* monoclinic hafnium oxide, tantalum incorporated on the hafnium sublattice complexed with carbon incorporated on the oxygen sublattice, charge +2, spin 1/2, on the O site with 3 Hf at a mean 2.08 Å, about C1 symmetry, nucleus: Hf with 7 O at 2.04 to 2.30 Å, 3.07 Å from the atom with the most spin: DFT-HSE06 (remark: hardly checked against measurements for such a metal; the isotropic part lacks core polarization) principal ¹⁷⁷Hf hyperfine value (smallest in size) 12.5 MHz, principal ¹⁷⁷Hf hyperfine value (middle in size) 12.8 MHz, principal ¹⁷⁷Hf hyperfine value (largest in size) 15.6 MHz